Simulation summary

- Co1 Mo1 Pt2 (Cmcm): r²SCAN net magnetization 0.45 μ_B/atom